Computed values

Hg$_4$MgSSe$_4$ in R3m by GGA-PBEsol => cell volume per atom 27.6 A^3/atom
α-AlF3 in R-3c by mBEEF => E$_f$ -3.83 eV/atom; vs experiment: formation enthalpy -1510.4 kJ/mol (single crystal, 298.15 K, fluorine combustion calorimetry)
Ga$_2$Zn$_2$MgO$_6$ in R3m by GGA-PBEsol => K$_0$ 163 GPa
MgSc2Zn in Fm-3m by SevenNet-l3i5 (machine-learned potential) => minimum optical phonon frequency ω$_{min}$ at the Γ point (imaginary modes negative) 71.74 cm-1
WTa$_2$C$_2$Si in I4mm by HSE => computed energy band gap 0.00 eV
Pb3CdSeTe3 in Amm2 by r²SCAN => minimum optical phonon frequency ω$_{min}$ at the Γ point (imaginary modes negative) 30.42 cm-1
Al$_3$Ga$_2$P$_4$As in Imm2, biaxially strained by +2.4% in the (010) plane, cell otherwise fixed by SevenNet-0 (machine-learned potential) => elastic strain energy 13.14 meV atom⁻¹, average of the two in-plane principal stresses (tension taken as positive) 3.942 GPa
AlIn$_2$PSb$_2$ in Cm, at 1 GPa by HSE => cell volume per atom 29.1 A^3/atom